formula & symmetry & system & theory & remark & result \\
\hline
YCo2P2 & P4/nmm & - & DFT-r2SCAN & - & near-Fermi-level density of states (DOS, window half-width ≈ 0.2 eV) 0.448 states/eV per atom; spin polarization around the Fermi energy -0.46 %; highest spin moment of any atom 0.808 μB \\
FePt$_{2}$ & I4/mmm & (001) face, slab thickness = 17.0 Å & WC & - & near-Fermi-level density of states (DOS, window half-width ≈ 0.2 eV) 0.821 states/eV per atom; spin polarization around the Fermi energy -23.15 %; highest spin moment of any atom 2.928 μB; areal magnetocrystalline anisotropy energy density of the film (easy axis positive) 35.99 mJ/m²; element-resolved orbital moment for the most magnetic element 0.066 μB \\
Hf$_{2}$PdAu$_{3}$ & P4mm & - & HISS & - & near-Fermi-level density of states (DOS, window half-width ≈ 0.2 eV) 0.169 states/eV per atom \\
Rh$_{5}$Cu & P4/mmm & (110) face, slab thickness = 3.8 Å & DFT-PBEsol & - & near-Fermi-level density of states (DOS, window half-width ≈ 0.2 eV) 2.225 states/eV per atom \\
Fe$_{5}$Co$_{2}$ & R$\bar{3}$m & - & DFT-PBEsol & - & near-Fermi-level density of states (DOS, window half-width ≈ 0.2 eV) 0.552 states/eV per atom; spin polarization around the Fermi energy -15.51 %; highest spin moment of any atom 2.637 μB \\
Nb4Ru5Ni & C2/m & (110) surface, 8.0 Å film & DFT (LDA) & - & near-Fermi-level density of states (DOS, window half-width ≈ 0.2 eV) 0.894 states/eV per atom \\
La$_{2}$Rh$_{2}$Zn & - & thin (001)-oriented layer, around 12 Å in thickness, indices relative to the ordered structure's axes, outermost Rh exchanged for Pt & DFT-HSE06 & - & near-Fermi-level density of states (DOS, window half-width ≈ 0.2 eV) 0.616 states/eV per atom \\
Hf$_{3}$RhPd$_{2}$Al$_{3}$ & P$\bar{6}$2m & (10$\bar{1}$0) face, slab thickness = 6.2 Å & r2SCAN+D3(BJ)-ATM & - & near-Fermi-level density of states (DOS, window half-width ≈ 0.2 eV) 0.908 states/eV per atom \\
Y$_{3}$NiIn$_{5}$ & - & thin (10$\bar{1}$0)-oriented layer, ca. 13 Å thick, in the ordered crystal's own setting & DFT-PBEsol & - & near-Fermi-level density of states (DOS, window half-width ≈ 0.2 eV) 0.551 states/eV per atom \\
Ti$_{3}$Sn$_{2}$N$_{5}$ & C2/m & (100) face, slab thickness = 10.0 Å & DFT-r2SCAN & - & near-Fermi-level density of states (DOS, window half-width ≈ 0.2 eV) 0.219 states/eV per atom \\
V5Mo4Rh & P4/mmm & (101) surface, 5.9 Å film & DFT-r2SCAN & - & near-Fermi-level density of states (DOS, window half-width ≈ 0.2 eV) 0.898 states/eV per atom \\
Nb$_{3}$As$_{2}$P & Imm2 & (010) face, slab thickness = 10.2 Å & GAM & - & near-Fermi-level density of states (DOS, window half-width ≈ 0.2 eV) 0.600 states/eV per atom \\
yttrium tetraboride & P4/mbm & (101) face, slab thickness = 3.5 Å & optB88-vdW & - & near-Fermi-level density of states (DOS, window half-width ≈ 0.2 eV) 0.385 states/eV per atom \\
PtTe & P42/mmc & (101) surface, 6.8 Å film & DFT-HSE06 & - & near-Fermi-level density of states (DOS, window half-width ≈ 0.2 eV) 0.487 states/eV per atom \\
Pd$_{4}$Al & P2$_{1}$3 & (001) face, slab thickness = 13.2 Å & DFT (LDA) & - & near-Fermi-level density of states (DOS, window half-width ≈ 0.2 eV) 0.560 states/eV per atom \\
Ti$_{2}$Pt$_{2}$Pd & P4/mbm & (100) face, slab thickness = 3.6 Å & DFT (LDA) & - & near-Fermi-level density of states (DOS, window half-width ≈ 0.2 eV) 1.433 states/eV per atom \\
YFe$_{2}$Ge$_{2}$ & I4/mmm & (100) face, slab thickness = 5.9 Å & DFT-r2SCAN & - & near-Fermi-level density of states (DOS, window half-width ≈ 0.2 eV) 0.515 states/eV per atom; spin polarization around the Fermi energy 17.64 %; highest spin moment of any atom 2.401 μB \\
LaRuSn$_{3}$ & I4mm & (100) face, slab thickness = 7.1 Å & optPBE-vdW & - & near-Fermi-level density of states (DOS, window half-width ≈ 0.2 eV) 0.776 states/eV per atom \\
Ti$_{3}$S & Cmcm & - & DFT-HSE06 & - & near-Fermi-level density of states (DOS, window half-width ≈ 0.2 eV) 0.410 states/eV per atom \\
Sr$_{2}$MgRhO$_{6}$ & I4/m & - & DFT-PBEsol & not the ground state & near-Fermi-level density of states (DOS, window half-width ≈ 0.2 eV) 0.531 states/eV per atom; spin polarization around the Fermi energy 9.15 %; highest spin moment of any atom 0.913 μB \\
BaLaPd$_{2}$Ga$_{2}$ & P$\bar{3}$m1 & (11$\bar{2}$0) face, slab thickness = 6.8 Å & DFT-HSE06 & - & near-Fermi-level density of states (DOS, window half-width ≈ 0.2 eV) 0.514 states/eV per atom \\
La$_{4}$Ag$_{3}$Sn & I4/mmm & - & DFT-PBEsol & - & near-Fermi-level density of states (DOS, window half-width ≈ 0.2 eV) 1.145 states/eV per atom; modulus of rigidity (Hill average) 13.06 GPa; Young's modulus (Voigt–Reuss–Hill average) 36.42 GPa; elastic modulus C$_{11}$ 84.94 GPa; elastic modulus C$_{12}$ 35.97 GPa; elastic modulus C$_{13}$ 54.04 GPa \\
La$_{3}$GeS$_{2}$ & Immm & - & MS0 & - & near-Fermi-level density of states (DOS, window half-width ≈ 0.2 eV) 0.323 states/eV per atom \\
TaPtS$_{2}$Se$_{2}$ & Cm & - & BEEF-vdW & - & near-Fermi-level density of states (DOS, window half-width ≈ 0.2 eV) 0.641 states/eV per atom \\
Pt$_{3}$B$_{2}$ & R$\bar{3}$c & (10$\bar{1}$0) face, slab thickness = 3.4 Å & DFT-r2SCAN & - & near-Fermi-level density of states (DOS, window half-width ≈ 0.2 eV) 0.298 states/eV per atom \\
CaPd$_{4}$Ga$_{2}$Al & R$\bar{3}$m & - & DFT-r2SCAN & - & near-Fermi-level density of states (DOS, window half-width ≈ 0.2 eV) 0.374 states/eV per atom \\
HfCoGe & Pnma & (100) surface, 16.0 Å film & DFT-r2SCAN & - & near-Fermi-level density of states (DOS, window half-width ≈ 0.2 eV) 0.661 states/eV per atom \\
Ag3Cu7 & P4/mmm & (110) surface, 6.0 Å film & DFT-HSE06 & doubtful & near-Fermi-level density of states (DOS, window half-width ≈ 0.2 eV) 0.307 states/eV per atom \\
WSi$_{2}$C$_{3}$ & I$\bar{4}$m2 & - & DFT-PBEsol & - & near-Fermi-level density of states (DOS, window half-width ≈ 0.2 eV) 0.542 states/eV per atom \\
Ti$_{5}$AlSb$_{2}$ & I4/mcm & (101) face, slab thickness = 4.6 Å & DFT-PBEsol & - & near-Fermi-level density of states (DOS, window half-width ≈ 0.2 eV) 1.453 states/eV per atom \\
Ni$_{3}$Sn$_{2}$Sb & Cmcm & (110) face, slab thickness = 17.7 Å & DFT-PBEsol & - & near-Fermi-level density of states (DOS, window half-width ≈ 0.2 eV) 0.565 states/eV per atom \\
cobalt monosilicide & P2$_{1}$/c & (010) face, slab thickness = 8.7 Å & DFT-r2SCAN & - & near-Fermi-level density of states (DOS, window half-width ≈ 0.2 eV) 0.525 states/eV per atom \\